Calculated properties

Compound	Space group	Theory	Result
Dy₆FeTe₂	P-62m	r2SCAN+rVV10, with independent particles	248 nm k value of the film 1.95; Re(ñ) of the film at 248 nm 1.92
wolframite-type ScNbO₄	P2/c	Boltzmann equation in the hybrid HSE06	ratio of coherences' conductivity κC to total lattice thermal conductivity at 300 K (Boltzmann equation, HSE06) 5.98 %; κL,max/κL,min at 300 K (HSE06, BTE) 1.83; lowest principal lattice thermal conductivity (LTC) at 300 K from an HSE06 phonon BTE calculation 5.90 W/m-K; mean relative phonon linewidth at 300 K (HSE06) 1.8 %; κl,avg (HSE06, T = 300 K) 8.5 W/m-K